Si in #227, ordered alloy with carbon at a site fraction x = 1/8 on the silicon sublattice, electrically neutral P-43m cell of Si<sub>7</sub>C, tensile test along [111], fully relaxed apart from the imposed strain; DFT-r2SCAN; tensile stress (true) at 12.5% extension: 18.8 GPa; tensile stress (true) at 13.1% extension: 18.6 GPa; tensile stress (true) at 13.8% extension: 18.2 GPa; tensile stress (true) at 15% extension: 16.6 GPa
AlN in P63mc, ordered alloy with Mg on 1 of 8 Al sites, wurtzite structure, neutral Al7MgN8 cell of symmetry P3m1, in tension along [0001], other stresses relaxed; RPBE; tensile stress (true) at 13.8% extension: 31.4 GPa; tensile stress (true) at 14.4% extension: 31.6 GPa; tensile stress (true) at 14.7% extension: 30.9 GPa
CoSi2 in Fm-3m, fluorite-type structure, under a constant hydrostatic pressure of 4 GPa, in tension along [100], other stresses relaxed, stress and strain counted from the hydrostatic state; DFT-r2SCAN (remark: run without spin, though a magnetic state lies lower at the highest stress; past the first instability in r2SCAN); tensile stress (true) at 15% extension: 16.6 GPa; tensile stress (true) at 17.5% extension: 18.6 GPa; tensile stress (true) at 20% extension: 21.1 GPa; tensile stress (true) at 22.5% extension: 24.2 GPa; tensile stress (true) at 25% extension: 27.2 GPa; tensile stress (true) at 27.5% extension: 30.1 GPa
GaAs in F-43m, ordered alloy with Sb on 1 of 4 As sites, neutral Ga4As3Sb cell of symmetry P-43m, in tension along [111], other stresses relaxed; RPBE; tensile stress (true) at 13.5% extension: 8.49 GPa; tensile stress (true) at 15% extension: 8.38 GPa; tensile stress (true) at 17.5% extension: 7.19 GPa
WSi2 in I4/mmm, C11b structure, under a constant hydrostatic pressure of 8 GPa, in tension along [100], other stresses relaxed, stress and strain counted from the hydrostatic state; DFT-r2SCAN; tensile stress (true) at 1% extension: 4.42 GPa; tensile stress (true) at 2.5% extension: 10.6 GPa; tensile stress (true) at 5% extension: 19.8 GPa; tensile stress (true) at 7.5% extension: 27.8 GPa; tensile stress (true) at 10% extension: 34.6 GPa; tensile stress (true) at 12.5% extension: 40.4 GPa
NTi in #225, stretched along [221], otherwise unconstrained; DFT-PBEsol (remark: past the first instability in r2SCAN); tensile stress (true) at 30% extension: 62.7 GPa; tensile stress (true) at 32.5% extension: 62.8 GPa; tensile stress (true) at 35% extension: 62.2 GPa; tensile stress (true) at 37.5% extension: 61.4 GPa
NTa in #187, WC prototype, uniaxial deformation normal to the (10-10) plane, zero transverse strain; DFT-r2SCAN; tensile stress (true) at 1.2% extension: 7.81 GPa; tensile stress (true) at 3% extension: 18.7 GPa; tensile stress (true) at 6% extension: 34.4 GPa; tensile stress (true) at 9% extension: 46.9 GPa; tensile stress (true) at 12% extension: 56.2 GPa; tensile stress (true) at 15% extension: 62.4 GPa
Cu in #225, uniaxial deformation normal to the (110) planes, Poisson effect suppressed; DFT-PBEsol (remark: past the first instability in r2SCAN); tensile stress (true) at 51% extension: 23.5 GPa; tensile stress (true) at 54% extension: 23.4 GPa; tensile stress (true) at 57% extension: 23.3 GPa; tensile stress (true) at 60% extension: 23.1 GPa
GaN in #186, wurtzite-type, uniaxial tensile stress ∥ [2-1-10] added to a fixed isotropic tension of 2 GPa, cell otherwise relaxed, stress and strain taken from the prestressed state; DFT-PBEsol; tensile stress (true) at 27.5% extension: 35.8 GPa; tensile stress (true) at 28.7% extension: 35.6 GPa
O<sub>2</sub>Si in #152, alpha-quartz form, loaded perpendicular to (10-10), transverse cell dimensions held constant; DFT-PBEsol; tensile stress (true) at 30% extension: 44.4 GPa; tensile stress (true) at 33% extension: 47.5 GPa; tensile stress (true) at 36% extension: 49.8 GPa; tensile stress (true) at 36.8% extension: 49.9 GPa
AlNi in #221, stretched along [110], otherwise unconstrained; DFT-r2SCAN (remark: past the first instability in r2SCAN); tensile stress (true) at 25% extension: 27.8 GPa; tensile stress (true) at 27.5% extension: 27.2 GPa
C in #227, uniaxial deformation normal to the (110) planes, Poisson effect suppressed; DFT-PBEsol; tensile stress (true) at 1.2% extension: 13.6 GPa; tensile stress (true) at 3% extension: 32.1 GPa; tensile stress (true) at 6% extension: 58.0 GPa; tensile stress (true) at 9% extension: 78.6 GPa; tensile stress (true) at 12% extension: 94.2 GPa; tensile stress (true) at 15% extension: 105.5 GPa